compound & symmetry & case & theory & remark & result \\
\hline
zinc-blende gallium antimonide & No. 216 & substitutional Sn impurity at the Sb site (Sn_Sb), in the growth that favours it most, with chemical potentials relative to the elements of 0 eV for Sn and -0.42 eV for Sb & r²SCAN+rVV10 with HSE06 band edges + a hydrogenic model with r²SCAN's band mass & an unsure finite-size correction; not checked against measurements & charge-state 0 formation energy (EF at the VB maximum) 0.55 eV \\
2H-molybdenum disulfide & - & substitutional Sc impurity at the Mo site (Sc_Mo), in the growth that favours it most, with chemical potentials relative to the elements of -5.54 eV for Sc and -2.97 eV for Mo & r²SCAN+rVV10 with HSE06 band edges & the defect may not keep this charge in a larger cell; not checked against measurements & charge-state +1 formation energy (EF at the VB maximum) 3.15 eV \\
beta-silicon nitride & - & substitutional Zr impurity at the Si site (Zr_Si), in the growth that favours it most, with chemical potentials relative to the elements of -2.88 eV for Zr and -1.6 eV for Si & r²SCAN with HSE06 band edges & an unsure finite-size correction; not checked against measurements & charge-state -3 formation energy (EF at the VB maximum) 18.07 eV; charge-state -4 formation energy (EF at the VB maximum) 23.11 eV \\
rutile MgF2 & P42/mnm & interstitial C, with the pure elements as reservoirs & HSE06 & a lower state may be missing; the guest may have taken a host atom's site; not checked against measurements & charge-state -3 formation energy (EF at the VB maximum) 33.58 eV \\
HfZrO4 (HZO) & No. 2 & substitutional Ta impurity at the Zr site (Ta_Zr), an ordered alloy, in the growth that favours it most, with chemical potentials relative to the elements of -0.09 eV for Ta and -2.66 eV for Zr & r²SCAN with HSE06 band edges & not checked against measurements & charge-state +1 formation energy (EF at the VB maximum) -3.87 eV; charge-state 0 formation energy (EF at the VB maximum) 0.66 eV; charge-state -1 formation energy (EF at the VB maximum) 5.62 eV; ΔHf (EF = E_VBM + Eg/2) -1.18 eV \\
2H-tungsten diselenide & - & substitutional Br impurity at the Se site (Br_Se), with the pure elements as reservoirs & HSE06 & not converged with the cell's size; not checked against measurements & charge-state 0 formation energy (EF at the VB maximum) 2.01 eV \\
Al3N4Y & No. 8 & Ru at an interstitial site (Ru_i), an ordered alloy, in the growth that favours it most, with chemical potentials relative to the elements of 0 eV for Ru & r²SCAN with HSE06 band edges & a lower state may be missing; not converged with the cell's size; not checked against measurements & charge-state -3 formation energy (EF at the VB maximum) 14.35 eV \\
wurtzite zinc oxide & No. 186 & Na at an interstitial site (Na_i), in the growth that favours it most, with chemical potentials relative to the elements of -0.66 eV for Na & r²SCAN with HSE06 band edges + a hydrogenic model with r²SCAN's band mass & a lower state may be missing; not checked against measurements & charge-state 0 formation energy (EF at the VB maximum) 1.75 eV \\
Pb2ZrTiO6 (PZT 50/50) & No. 160 & Ni at an interstitial site (Ni_i), with the pure elements as reservoirs & HSE06 & a lower state may be missing; a hybrid suits this metal reservoir poorly; not checked against measurements & charge-state 0 formation energy (EF at the VB maximum) 2.52 eV \\
GaAl7N8 & Cm & Co on Ga's site, an ordered alloy, in the growth that favours it most, with chemical potentials relative to the elements of -0.12 eV for Co and -0.27 eV for Ga & r²SCAN with HSE06 band edges & not checked against measurements & charge-state +2 formation energy (EF at the VB maximum) 0.98 eV; charge-state +1 formation energy (EF at the VB maximum) 1.46 eV; charge-state 0 formation energy (EF at the VB maximum) 2.58 eV; charge-state -1 formation energy (EF at the VB maximum) 5.01 eV; charge-state -2 formation energy (EF at the VB maximum) 10.33 eV; ΔHf (EF = E_VBM + Eg/2) 2.39 eV \\
diamond-cubic Ge & Fd-3m & Br on Ge's site, in the growth that favours it most, with chemical potentials relative to the elements of -1.08 eV for Br and 0 eV for Ge & r²SCAN with HSE06 band edges & an unsure finite-size correction; the defect may not keep this charge in a larger cell; not checked against measurements & charge-state +3 formation energy (EF at the VB maximum) 3.96 eV \\
CuAu-ordered GaAlAs2 & P-4m2 & Sn on As's site, an ordered alloy, in the growth that favours it most, with chemical potentials relative to the elements of 0 eV for Sn and -0.9 eV for As & r²SCAN with HSE06 band edges & not checked against measurements & charge-state 0 formation energy (EF at the VB maximum) 1.57 eV; charge-state -1 formation energy (EF at the VB maximum) 2.15 eV; ΔHf (EF = E_VBM + Eg/2) 1.23 eV \\
aluminium nitride & - & bismuth replacing aluminum, optimal growth conditions for doping, Bi at 0 eV and Al at -2.23 eV on a chemical-potential scale where the pure elements are 0 & r²SCAN with HSE06 band edges & not checked against measurements & charge-state +1 formation energy (EF at the VB maximum) 2.85 eV; charge-state 0 formation energy (EF at the VB maximum) 5.50 eV; charge-state -1 formation energy (EF at the VB maximum) 10.44 eV; charge-state -2 formation energy (EF at the VB maximum) 15.60 eV; charge-state -3 formation energy (EF at the VB maximum) 21.35 eV; ΔHf (EF = E_VBM + Eg/2) 5.50 eV \\
β-molybdenum disilicide & No. 180 & Li at an interstitial site (Li_i), in the growth that favours it most, with chemical potentials relative to the elements of -0.2 eV for Li & r²SCAN with HSE06 band edges & an unsure finite-size correction; a lower state may be missing; not checked against measurements & charge-state +1 formation energy (EF at the VB maximum) 4.23 eV; ΔHf (EF = E_VBM + Eg/2) 4.50 eV \\
YAG (YAG) & No. 230 & Ta at an interstitial site (Ta_i), in the growth that favours it most, with chemical potentials relative to the elements of 0 eV for Ta & r²SCAN with HSE06 band edges & a lower state may be missing; an unsure finite-size correction; not checked against measurements & charge-state +5 formation energy (EF at the VB maximum) -11.46 eV; charge-state +4 formation energy (EF at the VB maximum) -8.52 eV; charge-state +3 formation energy (EF at the VB maximum) -4.65 eV; ΔHf (EF = E_VBM + Eg/2) 3.99 eV \\
diamond cubic silicon & No. 227 & Ru at an interstitial site (Ru_i), in the growth that favours it most, with chemical potentials relative to the elements of -1.7 eV for Ru & r²SCAN with HSE06 band edges & a lower state may be missing; not checked against measurements & charge-state +2 formation energy (EF at the VB maximum) 3.08 eV; charge-state +1 formation energy (EF at the VB maximum) 2.98 eV; charge-state 0 formation energy (EF at the VB maximum) 3.25 eV; charge-state -1 formation energy (EF at the VB maximum) 4.28 eV; charge-state -2 formation energy (EF at the VB maximum) 5.74 eV; ΔHf (EF = E_VBM + Eg/2) 3.25 eV \\
zinc-blende indium arsenide & - & substitutional F impurity at the As site (F_As), in the growth that favours it most, with chemical potentials relative to the elements of -3.79 eV for F and -0.72 eV for As & r²SCAN+rVV10 with HSE06 band edges & a lower state may be missing; not checked against measurements & charge-state +2 formation energy (EF at the VB maximum) 0.89 eV; ΔHf (EF = E_VBM + Eg/2) 1.32 eV \\
bromellite (beryllium oxide) & - & substitutional B impurity at the O site (B_O), in the growth that favours it most, with chemical potentials relative to the elements of -0.16 eV for B and -5.95 eV for O & r²SCAN with HSE06 band edges + a polaron self-interaction correction & not checked against measurements & charge-state -2 formation energy (EF at the VB maximum) 18.66 eV \\
monoclinic gallium oxide & - & substitutional Ce impurity at the Ga site (Ce_Ga), on the 4i site with 6 O neighbours at a mean 2.00 Å, in the growth that favours it most, with chemical potentials relative to the elements of -4.46 eV for Ce and -0.17 eV for Ga & r²SCAN with HSE06 band edges & not checked against measurements & charge-state +1 formation energy (EF at the VB maximum) -1.36 eV; ΔHf (EF = E_VBM + Eg/2) 0.74 eV \\
zinc-blende AlAs & F-43m & Mn on Al's site, in the growth that favours it most, with chemical potentials relative to the elements of -0.51 eV for Mn and -0.73 eV for Al & r²SCAN with HSE06 band edges & the defect may not keep this charge in a larger cell; not checked against measurements & charge-state -2 formation energy (EF at the VB maximum) 4.78 eV \\
3C-SiC & F-43m & Ca on Si's site, in the growth that favours it most, with chemical potentials relative to the elements of -0.63 eV for Ca and -0.56 eV for Si & r²SCAN with HSE06 band edges & not converged with the cell's size; not checked against measurements & charge-state +1 formation energy (EF at the VB maximum) 5.26 eV; charge-state 0 formation energy (EF at the VB maximum) 6.21 eV; charge-state -1 formation energy (EF at the VB maximum) 7.65 eV; charge-state -2 formation energy (EF at the VB maximum) 9.59 eV; ΔHf (EF = E_VBM + Eg/2) 6.21 eV \\
zinc-blende GeSi & - & Fe at an interstitial site (Fe_i), in the growth that favours it most, with chemical potentials relative to the elements of -0.84 eV for Fe & r²SCAN with HSE06 band edges & a lower state may be missing; not checked against measurements & charge-state +1 formation energy (EF at the VB maximum) 2.39 eV; charge-state 0 formation energy (EF at the VB maximum) 2.72 eV; ΔHf (EF = E_VBM + Eg/2) 2.72 eV \\
indium antimonide-I & - & N at an interstitial site (N_i), in the growth that favours it most, with chemical potentials relative to the elements of -1.03 eV for N & r²SCAN+rVV10 with HSE06 band edges & an unsure finite-size correction; a lower state may be missing; not checked against measurements & charge-state +1 formation energy (EF at the VB maximum) 3.72 eV; charge-state 0 formation energy (EF at the VB maximum) 3.87 eV; charge-state -1 formation energy (EF at the VB maximum) 4.47 eV; ΔHf (EF = E_VBM + Eg/2) 3.87 eV \\
rutile tin dioxide & - & substitutional Ce impurity at the Sn site (Ce_Sn), in the growth that favours it most, with chemical potentials relative to the elements of -5.6 eV for Ce and -0.04 eV for Sn & r²SCAN with HSE06 band edges & not checked against measurements & charge-state 0 formation energy (EF at the VB maximum) 1.48 eV; ΔHf (EF = E_VBM + Eg/2) 1.48 eV \\